TiCoGe (Pnma) by PET-OMat-S (machine-learned potential) → bulk modulus 156 GPa
In2GaAs3 (R3, #146), Sn_{In} center (site 2 of 2), 1 of 8 replaced by PBEsol → substitution energy 0.78 eV
TaCr2 (Fd-3m), Nb substituting for Cr, 1 in 16 by r²SCAN → lattice constant a 6.945 Å, mean distance from the doped site to its 6 nearest neighbours 2.535 Å, change in volume per atom 2.249 %
CmPt2 (Fd-3m, #227), neutral Cm_{Pt} center, 24-atom host supercell by r²SCAN → density of states within about 0.4 eV of the Fermi level 0.521 states/eV per atom, spin polarisation near the Fermi level 7.76 %, net spin moment of the cell 64.53 μB, largest spin moment on one atom 6.640 μB
fluorite PaO2(111) slab, 12.5 Å thick by MS-PBEl → work function 2.31 eV
KCaClBr2(110) slab (Cmcm, #63), 12.1 Å thick by HISS+SOC → ionization energy 7.65 eV
Sc4GaAlN2(11-20) slab (P-6m2, #187), 4.8 Å thick by HISS → density of states within about 0.2 eV of the Fermi level 0.315 states/eV per atom
Y2Ir3PtSi4 (P-4m2, #115), neutral Pt_{Si} center (site 3 of 3), 30-atom host supercell by HSE06 → density of states within about 0.4 eV of the Fermi level 0.386 states/eV per atom